First-principles data

Q: What does vdW-DF give for Zn4Ga2O7 (P63/mmc) (+1.5% [11-20] uniaxial strain)?
A: The mean electron effective mass is 0.21 m_e.

Task: estimate the PBEsol result for Pd8Ge3Si (Pmm2).
Answer: volume 14.4 Å³/atom

Experiment gives ZnTe (F-43m) a shear modulus of 23.5 GPa, a Young's modulus of 60 GPa (polycrystal, 298 K), a C11 of 72.2 GPa (cubic), a C12 of 40.7 GPa (cubic) and a C44 of 31.1 GPa (cubic, single crystal, 298 K).
Q: What does PBEsol+D3(BJ) give for ZnTe (F-43m)?
A: The shear modulus (Hill average) is 24.85 GPa, the Young's modulus (Hill average) is 64.95 GPa, the elastic constant C11 is 77.04 GPa, the elastic constant C12 is 45.60 GPa and the elastic constant C44 is 33.77 GPa.

Q: What does vdW-DF-C09 give for half-Heusler LiZnP?
A: The shear modulus (Hill average) is 56.11 GPa, the Young's modulus (Hill average) is 133.2 GPa, the elastic constant C11 is 138.1 GPa, the elastic constant C12 is 37.30 GPa and the elastic constant C44 is 60.27 GPa.

Task: estimate the PBE result for Sc3BN4 (I4/mmm).
Answer: density of states within about 0.2 eV of the Fermi level 0.029 states/eV per atom, shear modulus (Hill average) 113.5 GPa, Young's modulus (Hill average) 278.6 GPa, elastic constant C11 249.2 GPa, elastic constant C12 58.02 GPa and elastic constant C13 124.8 GPa

Q: What does vdW-DF-C09 give for SrB6 (Pm-3m) (-0.8% [110] uniaxial strain)?
A: The energy relative to the unstrained cell is 0.423 meV/atom and the uniaxial stress, positive in tension is -1.581 GPa.

Task: estimate the PBE result for Hf6V3W4P (P63/mmc).
Answer: lattice constant a 8.251 Å and lattice constant c 8.790 Å

Q: What does PBEsol give for LuOs2Si2 (I4/mmm) (+3% (100) biaxial strain)?
A: The density of states within about 0.2 eV of the Fermi level is 0.622 states/eV per atom, the energy relative to the unstrained cell is 26.58 meV/atom and the mean in-plane stress, positive in tension is 8.388 GPa.

Q: What does LDA give for V2O2Se (I41md) (under 3 GPa)?
A: The density of states within about 0.2 eV of the Fermi level is 0.844 states/eV per atom, the spin polarisation near the Fermi level is 8.94 % and the largest spin moment on one atom is 0.737 μB.

Q: What does PET-OMat-S (machine-learned potential) give for SiGe (R-3m)?
A: The volume is 22.0 Å³/atom.

Q: What does SevenNet-0 (machine-learned potential) give for InC (P63mc)?
A: The volume is 17.5 Å³/atom.

Task: estimate the PBE result for Pb2ZrTiO6 (P4/mmm).
Answer: calculated band gap 2.27 eV

Task: estimate the MACE-MPA-0 (machine-learned potential) result for WCo3PtPd3 (P-4m2).
Answer: volume 13.7 Å³/atom

Q: What does PET-OMat-S (machine-learned potential) give for Cs2PbSnI6 (P4/m) (-2.4% (001) biaxial strain)?
A: The volume is 48.0 Å³/atom.

Q: What does r²SCAN give for La2LuAlO6 (P-6m2)?
A: The volume is 14.9 Å³/atom.

Task: estimate the PBE result for Ga5AlP6 (P3m1) (under biaxial strain of +1% in the (0001) plane, other dimensions fixed) (remark: without LO-TO splitting).
Answer: highest zone-center phonon frequency 433 cm-1